r2SCAN run on BiPdS [P213] finished: energy width of the hyperbolic regime = 0.00 eV, CIELAB chroma C*_ab = 4, CIELAB lightness = 74, a* value = 0.00, b* = 4, minimum plasma frequency over polarization directions = 2.46 eV
r2SCAN run on WAl4 [Cm] finished: energy width of the hyperbolic regime = 0.00 eV, CIELAB chroma C*_ab = 1, CIELAB lightness = 77.2, a* value = 0.00, b* = -1, minimum plasma frequency over polarization directions = 1.34 eV
r2SCAN+rVV10 run on Ti4GaC2 [Cmcm] finished: energy width of the hyperbolic regime = 0.00 eV, CIELAB chroma C*_ab = 3, CIELAB lightness = 75, a* value = -3, b* = 2, minimum plasma frequency over polarization directions = 2.68 eV
r2SCAN+rVV10 run on ThZnGe2 [I4/mmm] finished: energy width of the hyperbolic regime = 0.00 eV, CIELAB chroma C*_ab = 6, CIELAB lightness = 77, a* value = -1, b* = -5, minimum plasma frequency over polarization directions = 1.53 eV
r2SCAN+rVV10 run on V5GaC2 [Immm] finished: energy width of the hyperbolic regime = 0.00 eV, CIELAB chroma C*_ab = 2, CIELAB lightness = 78, a* value = 2, b* = 1, minimum plasma frequency over polarization directions = 2.47 eV
r2SCAN+rVV10 run on Sc4Sb3Te [P63/mmc] finished: energy width of the hyperbolic regime = 0.00 eV, CIELAB chroma C*_ab = 3, CIELAB lightness = 70.8, a* value = -3, b* = 2, minimum plasma frequency over polarization directions = 2.17 eV
r2SCAN run on PrIr3Al2 [P6/mmm] finished: energy width of the hyperbolic regime = 0.00 eV, CIELAB chroma C*_ab = 3, CIELAB lightness = 82, a* value = -2, b* = 2, minimum plasma frequency over polarization directions = 3.39 eV
r2SCAN run on PuNi3-type YNi3 finished: energy width of the hyperbolic regime = 0.00 eV, CIELAB chroma C*_ab = 3, CIELAB lightness = 82.6, a* value = 0.00, b* = 3, minimum plasma frequency over polarization directions = 2.57 eV
r2SCAN run on TaSe5 [Cmcm] finished: energy width of the hyperbolic regime = 0.14 eV, CIELAB chroma C*_ab = 6, CIELAB lightness = 67, a* value = 2, b* = 6, minimum plasma frequency over polarization directions = 0.68 eV
r2SCAN+rVV10 run on Li2YSi2 [I4/mmm] finished: energy width of the hyperbolic regime = 0.00 eV, CIELAB chroma C*_ab = 4, CIELAB lightness = 71, a* value = -3, b* = -2, minimum plasma frequency over polarization directions = 3.19 eV
r2SCAN run on Pr5GeSi2 [I4/mcm] finished: energy width of the hyperbolic regime = 0.00 eV, CIELAB chroma C*_ab = 4, CIELAB lightness = 74, a* value = 2, b* = 4, minimum plasma frequency over polarization directions = 1.73 eV
r2SCAN run on RbAu4Zn4 [I4/m] finished: energy width of the hyperbolic regime = 0.00 eV, CIELAB chroma C*_ab = 18, CIELAB lightness = 84.4, a* value = 5, b* = 17, minimum plasma frequency over polarization directions = 4.97 eV
r2SCAN run on CaCuBi [P63/mmc] finished: energy width of the hyperbolic regime = 0.00 eV, CIELAB chroma C*_ab = 5, CIELAB lightness = 80.3, a* value = -4, b* = 3, α_sol (flat surface) = 52 %
r2SCAN run on ErWC2 [Pnma] finished: energy width of the hyperbolic regime = 0.00 eV, CIELAB chroma C*_ab = 4, CIELAB lightness = 74, a* value = 0.00, b* = 4, minimum plasma frequency over polarization directions = 2.53 eV
r2SCAN run on Cu2HfIn [Fm-3m] finished: energy width of the hyperbolic regime = 0.00 eV, CIELAB chroma C*_ab = 9, CIELAB lightness = 74, a* value = 7, b* = 6, minimum plasma frequency over polarization directions = 5.59 eV
r2SCAN run on Ti3TaAl2C2 [P3m1] finished: energy width of the hyperbolic regime = 0.00 eV, CIELAB chroma C*_ab = 5, CIELAB lightness = 71, a* value = 3, b* = -4, minimum plasma frequency over polarization directions = 2.14 eV